Computed values

When the elementary step HCOOH* → CHOH* + O* on CO-covered Ru(0001) with 5.9 preadsorbed CO per nm² (simulation cell of 1.02 nm² in the surface plane) is calculated with harmonic transition-state theory on r2SCAN+rVV10//rev-vdW-DF2 (remark: the same calculation in rev-vdW-DF2 missed its lab check on clean surfaces' barriers; an adsorbed state may be short-lived), the log10 k_b (s⁻¹ per site, unit coverages) at 300 °C is -0.1.